Calculated properties

At the r²SCAN+rVV10 level, layered hexagonal (held flat) AlN with Zn on 8.33% of the cation sites and Si on 8.33% of the cation sites (clamped to the wurtzite phase's (0001) plane at -1% biaxial strain, one quasi-random Al40Zn4Si4N48 cell) shows a volume per cation site of 18.54 Å³, a c/a ratio of 1.481 and a mean in-plane stress (positive if tensile) of -38.8 GPa.
At the HSE level, an O vacancy with added NH near the interface of amorphous HfO2 on amorphous In2O3 (2.0 Å into the amorphous HfO2 from interface 1) (remark: one site in one model) shows a net spin moment (charge state 0) of 0.00 μB.
According to rev-vdW-DF2, CH2C(O)CHC(O)CO adsorbed on Cu(111) (remark: this method missed its lab check) has a formation energy (against CH4(g), H2O(g) and H2(g)) of 8.22 eV.
At the r²SCAN with a full core hole level, an O atom (neighbours Ga at 1.84 Å (which has 4 O), Ga at 1.86 Å (4 O), Ga at 1.94 Å (5 O)) in non-crystalline In–Ga–Zn oxide with [In]:[Ga]:[Zn] = 4:2:3 (sample 4, generated by quenching, no defect introduced, smeared by 1 eV, energy axis anchored to the peak position measured for ZnO) (remark: such values missed their lab check; a learned potential made the glass) shows an onset of the O K-edge absorption (where the cross-section reaches 0.25 Mb) of 532.85 eV, a centroid of the O K-edge absorption (over 528 to 548 eV) of 538.95 eV, a peak energy of the O K-edge absorption (1st of 2 peaks) of 535.8 eV and a peak energy of the O K-edge absorption (2nd of 2 peaks) of 540.4 eV.
At the PBE0-D3(BJ) on r²SCAN+rVV10 geometries level, the reaction Si-O + H2 → Si-H + H-O of one molecule with one Si-O bond in non-crystalline SiOCN with 11 atom % H (represented by Si40O40N18C10H14) (at a representative 1.63 Å Si–O bond, attacked Si coordinated by 2 O, 1 N and 1 C, leaving O by 2 Si, Si–O–Si angle 126°) (remark: the glass is a bond-switching model) shows a theoretical gap of the cell at Γ (before the molecule comes) of 6.46 eV and a theoretical gap of the cell at Γ (with the molecule beside it, before it reacts) of 6.54 eV.
According to PBEsol (partly with r²SCAN force constants) + T-matrix and Boltzmann transport, aluminum at an interstitial site (Al_i) in gallium nitride (defects of charge +3, no scattering by free electrons or holes, mean over crystal directions) (remark: the same calculation in r2SCAN missed its lab check on dopants that give free carriers; the defect's scattering is probably a little low; rough, as it's largely extrapolated to long waves) has a lattice thermal conductivity at 300 K (1e21 defects/cm³) of 25.7 W/(m K).
According to scalar-relativistic r²SCAN, a free pair of neutral yttrium and rhodium atoms (lowest-energy state found, μ > 0 for Rh(δ+) polarity) has a dipole moment (1.3 Å apart) of -3.43 D, a dipole moment (1.4 Å apart) of -2.82 D, a dipole moment (1.5 Å apart) of -2.45 D, a dipole moment (1.6 Å apart) of -2.34 D, a dipole moment (1.8 Å apart) of -2.39 D and a dipole moment (2 Å apart) of -2.42 D.
At the PBEsol (partly with r²SCAN force constants) + T-matrix and Boltzmann transport level, an aluminum atom occupying a silicon lattice site (Al_Si) in β-silicon nitride (defects of charge -1, no scattering by free electrons or holes, mean over crystal directions) (remark: the same calculation in r2SCAN missed its lab check on dopants that give free carriers; the defect's scattering is probably a little low; this method makes the pure crystal's conductivity far too high) shows a lattice thermal conductivity at 300 K (1e17 defects/cm³) of 163 W/(m K), a lattice thermal conductivity at 300 K (1e18 defects/cm³) of 162 W/(m K), a lattice thermal conductivity at 300 K (1e19 defects/cm³) of 158 W/(m K), a lattice thermal conductivity at 300 K (1e20 defects/cm³) of 130 W/(m K) and a lattice thermal conductivity at 300 K (1e21 defects/cm³) of 71.3 W/(m K).